crystal & system & theory & remark & result \\
\hline
free-standing (112) slab of tetragonal (P42/nmc) HfO$_2$ with 8 cation layers & indexed with a = 3.6 Å, b = 3.6 Å, c = 5.2 Å, 2 × (O → 2 F) per 36 Å² surface cell on each side & r²SCAN+rVV10 & not checked against measurements; it may have no barrier to the lower form; only metastable & mean bond length of F bound to 1 cation (at the face with the higher vacuum level) 1.89 Å; mean Bader charge of F bound to 1 cation (at the face with the higher vacuum level) -0.67 e; mean d(M–F_2c) on the higher-E$_{vac}$ face 2.14 Å; average net Bader charge of F with 2 cation neighbors at the face with the higher E$_{vac}$ -0.75 e; mean d(M–O_3c) on the higher-E$_{vac}$ face 2.05 Å; average net Bader charge of O with 3 cation neighbors at the face with the higher E$_{vac}$ -1.29 e \\
free-standing (100) slab of tetragonal (P42/nmc) Hf$_{0.5}$Zr$_{0.5}$O$_2$ with 8 cation layers & top and bottom each with 2 replacement(s) of one O by 2 F per 37 Å² cell, alternating atomic layers of Hf and Zr, (hkl) in the 3.6 × 3.6 × 5.2 Å setting & r²SCAN+rVV10 & not checked against measurements; it may have no barrier to the lower form; only metastable & mean F–cation distance for F atoms bonded to 1 cation at the surface 1.89 Å; mean Bader charge on surface fluorine atoms coordinated to 1 cation -0.66 e; mean surface M–(μ_3-F) bond distance 2.30 Å; average q$_{Bader}$ of surface F bound to 3 cations -0.78 e; mean surface M–(μ_3-O) bond distance 2.09 Å; average q$_{Bader}$ of surface O bound to 3 cations -1.29 e \\
free-standing ZrO$_2$ slab (parent phase: polar orthorhombic Pca21, orientation: (111), cation layers: 5) & polarization along c, HF adsorbed on both sides, 1 per side per 46 Å² surface cell & r²SCAN+rVV10 & not checked against measurements; it may have no barrier to the lower form; only metastable & mean bond length of F bound to 1 cation (at the polarization's positive face) 2.00 Å; mean Bader charge of F bound to 1 cation (at the polarization's positive face) -0.75 e; average M–O_2c bond length on the positive polar face 2.02 Å; mean Bader charge q$_B$ of μ_2-O at the surface on the positive side of the polarization -1.27 e; average M–O_3c bond length on the positive polar face 2.15 Å; mean Bader charge q$_B$ of μ_3-O at the surface on the positive side of the polarization -1.33 e \\